Computed values

formula, case, functional, remark, result
Ge-Ge + 2H complex at a regular bond near the nitrided GeO2/Ge(001) interface, "d_int = 1.1 Å (in Ge, from interface #2)", HSE06 hybrid DFT, one site in one model; this method missed its lab check, isotropic Ge-73 hyperfine coupling of the atom with the most spin (charge state +1) -284.0 MHz
H_i in the interfacial region of Al2O3 on Ge(001), "3.9 Å into the Ge from interface 1, the upper (001) face of Ge against Al2O3, bonded to 2 Ge at charge +1, bonded to 1 Ge at charge -1", HSE06 hybrid DFT, one site in one model; this method missed its lab check, isotropic Ge-73 hyperfine coupling of the atom with the most spin (charge state 0) -76.4 MHz